Al4P3N in Pm-3m by r²SCAN (remark: doubtful: the cell and its end members may not have kept one structure) => energy relative to the composition-weighted average of AlN and AlP in their Fm-3m forms 409.0 meV per atom
Al2PN in P4/mmm by PET-OMAD-S (machine-learned potential) => energy relative to the composition-weighted average of AlN and AlP in their Fm-3m forms 624.4 meV per atom